Simulation summary

* hafnium nitride Hf3N (P6_322, #182): PBEsol formation enthalpy -1.03 eV atom⁻¹
* LaIrGe2Si (I4mm): HSE06 (remark: doubtful: it includes the strain energy of another functional's geometry) formation enthalpy -0.85 eV atom⁻¹
* YAgNiB2C (I-4m2, #119): r²SCAN formation enthalpy -0.28 eV atom⁻¹
* Cd6S5Se (R3m): PBEsol formation enthalpy -0.63 eV atom⁻¹